MgBe3Te4 (space group P-43m) / PBEsol / hole mass (harmonic mean over directions): 0.334 m_e / shear modulus (Hill average): 26.41 GPa / Young's modulus (Hill average): 67.88 GPa / elastic constant C11: 78.82 GPa / elastic constant C12: 39.61 GPa